Simulation summary

Compound; Symmetry; System; Theory; Remark; Result
ZrSn15S32; No. 166; -; r²SCANh; -; volume 23.6 Å³ per atom
YPdSn; No. 62; -; r²SCAN+rVV10; -; bulk modulus 104 GPa
ScHf6N; C2/c; -; r²SCAN+rVV10; -; net moment 0.00 μB per atom
CeNi3In6; No. 59; -; DFT (r2SCAN); the magnetic order is undecided; net moment 0.00 μB per atom
BaBiO(BO3); No. 62; (101)-oriented surface; r²SCAN+rVV10; -; ionization potential 5.75 eV
(131) CaCuGe3 surface; No. 65; -; DFT (r2SCAN); on (131), N next to Ca, H to Ca and Ge; "barrier to splitting adsorbed NH3 in r2SCAN 1.39 eV; barrier to splitting gaseous NH3 in r2SCAN 0.53 eV; transition-state energy for splitting NH3 in r2SCAN 0.529 eV"
(10-1) Y6GaSe3S2 surface; No. 12; -; r²SCAN+rVV10; -; work function 2.85 eV
SrPd2In5; Immm; (110) surface; DFT (r2SCAN); -; work function 3.30 eV
Nb36PdGa17C18; No. 187; -; DFT (r2SCAN); -; bulk modulus 188 GPa
(11-20) Pt9Ag17Al surface; No. 160; -; DFT (r2SCAN); -; surface energy 1.36 J/m²
SrAlSiN3; No. 4; -; hybrid DFT (HSE06); -; least vertical distance from the electrons' band to the next, near its edge, in HSE06, up to 5 eV 0.22 eV
lutetium dodecaboride (LuB12); No. 225; (331)-oriented surface; DFT (r2SCAN); -; surface energy 2.85 J/m²
(102) Cu2BeSnTe4 surface; No. 121; -; r²SCAN+rVV10; -; surface energy 0.54 J/m²
Bi3SbTe6; P21/m; interstitial N; the study of a defect (r²SCAN+rVV10, against HSE06's band edges); -; "defect's formation energy in mid-gap, under the growth that favours it 2.90 eV; interstitial's formation energy in mid-gap, from its element 1.87 eV"
AlTiN2; R-3m; neutral Al vacancy; DFT (r2SCAN); -; change of the net moment by a vacancy 0.00 μB
ZrCrSi; Pnma; -; DFT (r2SCAN); -; "shear modulus 90 GPa; Young's modulus 217 GPa"
CuSiPSe; R3m; -; r²SCAN+rVV10; -; "shear modulus 38 GPa; Young's modulus 101 GPa"
Rh2Cu; No. 164; -; r²SCAN+D4; -; energy of formation 0.05 eV per atom
Rb2NaAu2; No. 71; -; DFT (r2SCAN); with spin-orbit coupling; energy above competing phases 52 meV/atom
Zr3GaC; No. 63; -; DFT (r2SCAN); -; "density 6.63 g/cm³; energy above competing phases -27 meV/atom; cohesive energy 6.29 eV/atom; states at Fermi level 0.63 per eV per atom"
Ag16Hg7PdGe8O32; No. 1; -; DFT (r2SCAN); -; net moment 0.00 μB per atom
LiCuGa2Se4; No. 82; -; hybrid DFT (HSE06); -; "computed least direct gap 2.11 eV; computed band gap with spin-orbit coupling 2.04 eV"
Sc7Rh2Te2; Imm2; -; r²SCAN+rVV10; -; "shear modulus 36 GPa; Young's modulus 95 GPa"
Ca8Mo15O32Se; P1; -; r²SCAN+U; -; net moment 0.04 μB per atom
Sr4Pt; No. 64; -; DFT (r2SCAN); -; net moment 0.00 μB per atom
AlSiTe3; No. 162; -; DFT (r2SCAN); -; energy of formation -0.34 eV per atom
lithium cadmium vanadate (LiCdVO4); No. 63; -; DFT (r2SCAN); -; bulk modulus 97 GPa
(001) Lu17Al6MoO36 surface; No. 1; -; DFT (r2SCAN); -; surface energy 1.49 J/m²
RuBe2Zn; No. 123; -; DFT (r2SCAN); -; volume 10.6 Å³ per atom
ScInTe2; R-3m; neutral In vacancy; DFT (r2SCAN); -; change of the net moment by a vacancy 0.00 μB
Cu2ZnSnSe2S2; Fmm2; interstitial Zn; r²SCAN, against HSE06's band edges; -; "defect's donor level, below the conduction-band bottom 0.21 eV; defect's deepest level, from the nearer band edge 0.21 eV"
KHoO2; No. 166; -; r²SCAN+rVV10; 4f moments left out; net moment 0.00 μB per atom